- 2H-tungsten(IV) selenide, phosphorus incorporated on the selenium sublattice next to niobium incorporated on the tungsten sublattice, 2H polytype, lattice fixed to experiment, defect charge 0, point group Cs: r2SCAN mean distance from P to 2 W neighbours (for the defect's P) 2.372 Å, net spin moment 0 μB